{"compound": "In2Ga4O9", "space_group": "P-3c1", "method": "perturbation theory (r2SCAN)", "electronic relative permittivity ε_el provided to AMSET": 4.2}
{"compound": "olivine-type Ca2SiSe4", "method": "perturbation theory (r2SCAN)", "electronic relative permittivity ε_el provided to AMSET": 4.7}
{"compound": "AgInSnSe4 (silver indium tin selenide)", "space_group": "I-4, #82", "method": "perturbation theory (r2SCAN)", "electronic relative permittivity ε_el provided to AMSET": 7.9}
{"compound": "Bi3W2AsO12", "space_group": "P1, #1", "method": "perturbation theory (r2SCAN)", "electronic relative permittivity ε_el provided to AMSET": 5.3}